Simulation summary

formula  symmetry  system  functional  remark  result
monoclinic In$_{4}$NP$_{2}$As(010) surface  Cm  film thickness 8.0 Å  r2SCAN  -  ionization potential 5.4 eV
SrIrCoO6  P312  (11-20) surface, 5.1 Å film  PBEsol  -  electron affinity 5.6 eV
Fe2Co2Ni  R3m  -  r2SCAN  -  lattice constant a 2.510 Å; lattice constant c 30.80 Å; density 8.547 g/cm³; mean distance to the nearest neighbour 2.498 Å; shortest distance between two atoms 2.489 Å
tetragonal Y$_{2}$Ni$_{4}$AuAs$_{3}$  P$\bar{4}$m2  V$_\text{Ni}^{×}$ (site 2 of 3), 30-atom supercell  HSE06  -  density of states within about 0.4 eV of the Fermi level 0.396 states/eV per atom
Cs2LiCrBr6  P-3m1  (10-10) surface, 12.9 Å film  BLYP  -  net moment 0.3 μB per atom
IrAlF6  R-3  -  HSE06  -  calculated widest gap near the Fermi level 4.461 eV; calculated gap between filled and empty levels 4.461 eV
Zr4FeAg  P4/mcc  (110) surface, 9.2 Å film  AM05  doubtful: it includes the strain energy of another functional's geometry  surface energy 1.4 J/m²
hexagonal Ba$_{3}$RuN$_{3}$(0001) surface  P6$_{3}$/m  film thickness 10.9 Å  MS1  doubtful: it includes the strain energy of another functional's geometry  surface energy 0.5 J/m²
YCoSi  P4/nmm  -  PET-OMat-S (machine-learned potential)  -  lowest optical phonon at the zone centre (negative if imaginary) 135.2 cm⁻¹
Na3Ca2TaO6  Fddd  Cl substituting for O (site 1 of 2), 1 in 12  HSE06  -  substitution energy 4.0 eV
monoclinic ordered Cd$_{0.4}$Hg$_{0.6}$Te  Cm  V$_\text{Cd}^{×}$, 30-atom supercell  HSE06  -  calculated widest gap near the Fermi level 0.626 eV; calculated gap between filled and empty levels 0.000 eV
L12 Fe$_{3}$Ni(111) surface  Pm$\bar{3}$m  film thickness 6.0 Å  r2SCAN  -  density of states within about 0.2 eV of the Fermi level 1.010 states/eV per atom; spin polarisation near the Fermi level -76.12 %; largest spin moment on one atom 2.984 μB
PbF$_{3}$  -  (001)-cut slab, thickness of about 9 Å, with substitution of the outermost F by Cl  HISS  -  calculated band gap 3.8 eV
rhombohedral MgCoO$_{3}$(0001) surface  R$\bar{3}$  film thickness 13.5 Å  PBEsol  -  surface energy 0.9 J/m²
hexagonal HfZrCS  P$\bar{6}$m2  N$_\text{C}$, substitution level 1/8  PBEsol  -  substitution energy -1.3 eV
rhombohedral MgSc$_{4}$PtCu$_{2}$  R$\bar{3}$m  -  HSE06  -  density of states within about 0.4 eV of the Fermi level 0.574 states/eV per atom